* Pb2ZrTiO6 [R3m], vanadium (V, which isn't a vacancy) on Zr's site: r²SCAN m$_{loc}$(V), q = -2, PAW-sphere projection 2.31 μ_B
* monoclinic HfO$_{2}$ [P2$_{1}$/c], vanadium replacing hafnium: r²SCAN m$_{loc}$(V), q = -2, PAW-sphere projection 2.57 μ_B
* Al7 B1 N8 [Cm], vanadium replacing aluminum, chemically ordered alloy, 4b site, 4 N neighbors, mean bond length 1.90 Å: r²SCAN m$_{loc}$(V), q = 0, PAW-sphere projection 1.78 μ_B, m$_{loc}$(V), q = -1, PAW-sphere projection 2.14 μ_B, m$_{loc}$(V), q = -2, PAW-sphere projection 1.86 μ_B